First-principles data

We ran r2SCAN on cubic KNaTa2O6 in Fm-3m and found that its volume per atom is 12.5 Å3/atom. We ran r2SCAN+SOC on monoclinic Au2CdSnS3Te in Cm (remark: doubtful: it includes the strain energy of another functional's geometry) and found that its formation enthalpy is -0.26 eV per atom.